First-principles data

Crystal & Space group & Case & Theory & Remark & Effective formation energy at 300 °C and exact stoichiometry [eV] \\
\hline
Hf2Si & I4/mcm & Hf vacancy & RPBE & the same calculation in r2SCAN missed its lab check on diffusion in compounds & 3.63 \\